First-principles data

We ran PBEsol on AlBN2 (#115) and found that its lattice parameter along the a axis is 2.796 Å and its cell length c is 4.126 Å.
We ran PBE on a Pb_Ga center in wurtzite gallium arsenide (#186) (1 in 24) (remark: doubtful) and found that its net μ_spin per cell is 0.000 μ_B and its maximum spin magnetic moment on a single atom is 0.000 μ_B.
When BaSbCl(010) (#9) (5.3 Å film) is calculated with HSE06 (remark: doubtful: the cells may differ in a second way, such as a distortion that only some of them made, so their differences needn't come from the stated change), the IP is 4.37 eV.
We ran PBE on NiPtGe(100) (#59) (7.0 Å film) and found that its DOS within ~0.2 eV of EF is 0.703 states/eV per atom.